Simulation summary

formula; symmetry; theory; net spin moment [μB/atom]
SrZnSbH; P63mc; hybrid DFT (HSE06); 0.00